First-principles data

Calculations on TaAu (P4/nmm) with LDA yield a near-Fermi-level density of states (DOS, window half-width ≈ 0.2 eV) of 0.965 states/eV per atom and an average Fermi velocity of 2.954 10⁵ m/s.